{"compound": "monoclinic gallium sesquioxide", "system": "N at an interstitial site, N↑ − N↓ equivalent to 1 μB at q = 0 and 0 μB at q = -1, higher-lying local minimum at q = 0", "method": "HSE06 + one-dimensional multiphonon theory", "remark": "the carrier changes its orbital on the way; the host also self-traps holes; from an extrapolated curve; other routes probably dominate; near or past the s-wave limit, so it only shows fast capture; such values missed their lab check badly, and real capture can be far faster", "direct multiphonon hole capture cross-section at room temperature, charge state -1 [cm²]": 3.6e-16, "direct multiphonon hole capture cross-section at 150 K, charge state -1 [cm²]": 2.5e-16, "direct multiphonon hole capture cross-section at 450 K, charge state -1 [cm²]": 7.1e-16, "hole trapping coefficient at room temperature via direct multiphonon emission, trap charge state -1 prior to capture [cm³/s]": 2.2e-09, "local Arrhenius activation energy of the cross-section for capturing a hole at charge -1, near 300 K [eV]": 0.03}
{"compound": "amorphous oxide of In and Ga in the atomic ratio 3:1", "system": "In atom (bonded to 6 O at 2.06 to 2.45 Å), no defects, quench #2", "method": "DFT-r2SCAN", "remark": "such values missed their lab check, which had only other elements; a learned potential made the glass", "nuclear quadrupole interaction constant C_Q(¹¹⁵In) [MHz]": -201, "asymmetry parameter η of the electric field gradient tensor": 0.89}
{"compound": "β-Cu4Ti", "system": "r2SCAN-optimized geometry with lattice parameters b < a < c", "method": "LAK", "Sharvin conductance per unit area through the (111) plane [×10¹⁵ S/m²]": 0.512}
{"compound": "cubic zinc monosulfide", "system": "Cu-for-Zn substitution, most stable geometry for each charge state", "method": "DD-r2SCAN", "remark": "not checked against measurements", "one third of the trace of the isotropic elastic dipole tensor, Tr(P)/3, in the -1 charge state with the Fermi energy at the valence-band edge (positive if the defect expands the lattice) [eV]": -2.2}
{"compound": "methylated amorphous SiO2 (a model of SiOCH), with 2.8 Si-CH3 and 1.4 OH per nm²", "system": "reaction [CH2O3S]H* + RuO4 → [CH2O3S]ORuO2(OH)* at a full inhibitor layer of methanesulfonic acid (bound by MeSO3H + OH* → CH3SO3* + H2O; 0.7 per nm²), 1.45 nm² cell, gas at 10 Pa", "method": "transition-state theory on optB88-vdW//r2SCAN+rVV10", "remark": "not checked against measurements; an unconfirmed saddle; one patch of a glass that a learned potential made; the slab may have a lower form; with estimated vibrations", "log10 of the site-normalised net rate (s⁻¹) at 150 °C, parallel reactions not considered": -12.1, "log10 of the site-normalised net rate (s⁻¹) at 250 °C, parallel reactions not considered": -9.8, "log10 of the site-normalised net rate (s⁻¹) at 350 °C, parallel reactions not considered": -8.6}
{"compound": "low-density a-InGaZnO4 (ρ = 5.53 g/cm³)", "system": "O atom (bonded to 2 In and 1 Ga at 1.83 to 2.13 Å) (the higher in coupling of 2 such), no defects, quench #6", "method": "HSE06 on r2SCAN geometries", "remark": "such values missed their lab check; a learned potential made the glass", "NQCC C_Q for ¹⁷O [MHz]": 5.26}
{"compound": "Si0.5Ge0.5(100)-(2×1), with one H on each dimer atom", "system": "C atom (in C5H13AlO; bonded to H, O and 2 C) of reacted AlMe2(OiPr) (inserted into a surface Ge-Si bond), coverage 0.82 per nm²", "method": "r2SCAN on r2SCAN+rVV10 geometries", "remark": "one random arrangement of the alloy; other products may be lower", "ground-state partial charge on C from Bader analysis [e]": 0.40}
{"compound": "a free-standing (112) film of 6 cation layers cut from anatase (I41/amd) TiO2", "system": "with 1 × (3 O replaced by 2 N) on each face per 29 Å² cell", "method": "one-shot HSE06 on r2SCAN+rVV10 orbitals and geometries", "remark": "not checked against measurements; one-shot gaps come out too wide in this compound; the k-mesh can miss a band edge", "E_vac − E_CBM averaged over both faces [eV]": 3.35, "computed energy gap (counting any surface states) [eV]": 3.98}
{"compound": "In/GaSe monolayer with one upper-face Se monovacancy (one In atom, no substrate)", "system": "at its adsorption site for approach from above", "method": "r2SCAN+rVV10", "Bader partial charge of indium [e]": 0.41, "Hirshfeld spin moment of In [Bohr magnetons]": 0.19, "total magnetisation [Bohr magnetons]": 1, "shortest In–Ga interatomic distance [Å]": 3.01}
{"compound": "4H-SiC (P63mc) with In on 6.25% of the C sites (3.0×10²¹ cm⁻³)", "system": "periodic array of neutral dopants, site beside 4 Si (hexagonal), at the undoped r2SCAN lattice, site symmetry 3m, no spin-orbit coupling", "method": "HSE06 on r2SCAN geometries", "remark": "not checked against measurements; another form is close in energy, and other methods may prefer it", "computed mean energy of the lowest majority-spin impurity band in the gap (above the valence band edge) [eV]": 0.41, "computed bottom of the lowest majority-spin impurity band in the gap (above the valence band edge) [eV]": -0.02, "computed top of the lowest majority-spin impurity band in the gap (above the valence band edge) [eV]": 0.66, "filling fraction of the lowest in-gap impurity band in the majority spin channel [%]": 100, "share on In of the lowest majority-spin impurity band in the gap [%]": 17, "share on In's neighbors of the lowest majority-spin impurity band in the gap [%]": 29}
{"compound": "fragmentation of adsorbed SiIN(CH3)2 into N(CH3)2 and SiI adspecies on Si-terminated NbSi2(10-12)", "method": "harmonic transition-state theory on optB88-vdW//rev-vdW-DF2", "remark": "the same calculation in rev-vdW-DF2 missed its lab check on barriers", "log10 k_fwd (s⁻¹) at 200 °C": 9.5, "log10 k_fwd (s⁻¹) at 300 °C": 10.2, "log10 k_fwd (s⁻¹) at 400 °C": 10.7}
{"compound": "amorphous oxide of In and Zn in the atomic ratio 1:1", "system": "H atom (neighbours In at 1.83 Å (which has 4 O), In at 1.98 Å (5 O); nearest O at 2.44 and 2.54 Å) at an O vacancy holding two H (charge 0; as two H on metals; the missing O was bonded to 4 In; nearest metals In at 2.1 Å, In at 2.1 Å, In at 2.3 Å, In at 2.5 Å and In at 3.5 Å)", "method": "HSE06 on r2SCAN geometries", "remark": "such values missed their lab check, which had only other elements; a learned potential made the glass; includes a lasting rearrangement of the glass", "NQCC C_Q for ²H [MHz]": 0.067, "asymmetry parameter η of the electric field gradient tensor": 0.13}
{"compound": "platinum (Pt)", "space_group": "Fm-3m, no. 225", "system": "Cu_Pt at the (111) intrinsic stacking fault", "method": "RPBE on r2SCAN geometries", "remark": "not checked against measurements", "ΔE_seg (site adjacent to the fault plane, nearest position, negative = segregation favored) [eV]": 0.027, "segregation energy at the lowest-energy site near the fault (negative = bound) [eV]": -0.022}
{"compound": "Si2N2O", "space_group": "Cmc21", "system": "Cr on Si's site, in its lowest form at each charge", "method": "DFT-HSE06", "remark": "the supercell may bias an open shell's anisotropy; not checked against measurements", "minimum principal component of the elastic dipole tensor, charge state -2, Fermi level at the valence band maximum (positive for expansion) [eV]": 9.9, "intermediate principal double-force moment of the defect (elastic dipole, positive = expansive), charge -2, Fermi level at the top of the valence band [eV]": 12.5, "elastic dipole tensor, max. principal value (q = -2, EF at VBM, > 0 for expansion) [eV]": 21.5}
{"compound": "gas-phase ion-pair formation e⁻ + W(NMe2) → W⁺ + NMe2⁻ + e⁻", "method": "ωB97M-V//ωB97X-D3(BJ)", "remark": "not checked against measurements", "thermochemical reaction threshold ΔE(0 K) [eV]": 10.70}
{"compound": "amorphous oxide of In and Ga in the atomic ratio 1:1", "system": "Ga atom (with a share of the trapped electrons; neighbours O at 1.84 and 1.86 Å; nearest metal In at 2.76 Å; 2.09 Å from the defect) at an O vacancy holding one H (charge -1; as H on metal; the missing O was bonded to 1 In and 2 Ga; nearest metals Ga at 1.9 Å, Ga at 2.1 Å, In at 2.2 Å, In at 3.5 Å and Ga at 3.7 Å)", "method": "HSE06 on r2SCAN geometries", "remark": "such values missed their lab check; a learned potential made the glass; metals trap two of the electrons, and in HSE06 such forms are almost never as stable as charge +1", "⁷¹Ga quadrupole coupling C_Q (eQV_zz/h) [MHz]": 54.1, "asymmetry parameter η of the electric field gradient tensor": 0.32}